First-principles data

Au2In2BiSb (space group No. 160)
functional: SCAN
remark: doubtful: it includes the strain energy of another functional's geometry
formation energy: -0.16 eV per atom

ZrAuGa2 (space group No. 123)
functional: GGA-PBEsol
formation energy: -0.59 eV per atom

C11b Cr2Al (space group No. 139)
functional: PET-OMat-S (machine-learned potential)
formation energy: -0.13 eV per atom
experiment: formation enthalpy -32.7 kJ/mol (C11)

Hf2TaV3C4 (space group No. 5)
functional: WC
remark: doubtful: it includes the strain energy of another functional's geometry
formation energy: -0.73 eV per atom

LuSc2AlN4 (space group No. 160)
functional: LAK
remark: doubtful: it includes the strain energy of another functional's geometry
formation energy: -1.77 eV per atom

LaPd2Ga3 (space group No. 191)
functional: r²SCAN
formation energy: -0.81 eV per atom

NaGaSTe (space group No. 9)
functional: PBEsol+D3(BJ)
formation energy: -0.77 eV per atom

BaAu3Ag2 (space group No. 191)
functional: GGA-PBEsol
formation energy: -0.34 eV per atom

Ta4NbBi (space group No. 38)
functional: SevenNet-l3i5 (machine-learned potential)
remark: doubtful: it relaxed to a cell whose proportions differ from the given one's by over 8%
formation energy: 0.22 eV per atom

In2Sb2TeSe5 (space group Pm)
functional: rVV10
formation energy: -0.32 eV per atom

AuPd2In (space group P4/mmm)
functional: DFT-LDA
formation energy: -0.47 eV per atom

Ir3In (space group I4/mmm)
functional: HSE
remark: doubtful: it includes the strain energy of another functional's geometry
formation energy: -0.01 eV per atom

NaMgAsO4 (space group No. 82)
functional: WC
formation energy: -1.83 eV per atom

KCd2InTe4 (space group No. 121)
functional: MACE-MPA-0 (machine-learned potential)
formation energy: -0.53 eV per atom

Ga2Al2Te3SSe2 (space group No. 1)
functional: DFT-LDA
remark: doubtful: it includes the strain energy of another functional's geometry
formation energy: -0.50 eV per atom

MgPb2SnSe4 (space group No. 12)
functional: GGA-PBEsol
formation energy: -0.67 eV per atom

Ta5VC6 (space group No. 164)
functional: rVV10
remark: doubtful: it includes the strain energy of another functional's geometry
formation energy: -0.51 eV per atom

Cs3RbAs4H4 (space group No. 1)
functional: r2SCAN+D4
formation energy: -0.40 eV per atom

MnNi4 (space group No. 87)
functional: MACE-MPA-0 (machine-learned potential)
formation energy: -0.06 eV per atom

Mo4GaC2As (space group No. 187)
functional: SOGGA
formation energy: -0.19 eV per atom

Ba2CuAgO8 (space group No. 1)
functional: LAK
remark: doubtful: it includes the strain energy of another functional's geometry
formation energy: -1.23 eV per atom

Cd4S2SeTe (space group No. 160)
functional: SCAN
remark: doubtful: it includes the strain energy of another functional's geometry
formation energy: -0.65 eV per atom

AlPOSe3 (space group No. 1)
functional: mBEEF
formation energy: -1.00 eV per atom

WIr (space group I41/amd)
functional: r2SCAN-L
formation energy: -0.12 eV per atom

GaAl4As2Bi3 (space group No. 119)
functional: TM
formation energy: 0.05 eV per atom

Ir2Ni4In2BC (space group No. 139)
functional: r2SCAN+rVV10
formation energy: -0.10 eV per atom

LaIr2GeSi (space group I4mm)
functional: PET-OMat-S (machine-learned potential)
formation energy: -0.92 eV per atom

Ti2TaN3 (space group Immm)
functional: MS-B86bl
formation energy: -1.36 eV per atom

LaCu2Ga (space group No. 166)
functional: RPA@r2SCAN
formation energy: -0.33 eV per atom

SrLaAg2Ga2 (space group No. 164)
functional: r2SCAN+SOC
formation energy: -0.45 eV per atom

CsLiZnO2 (space group I-4m2)
functional: DFT-LDA
formation energy: -1.89 eV per atom

Nb3B4 (space group Immm)
functional: RPA@r2SCAN
formation energy: -0.82 eV per atom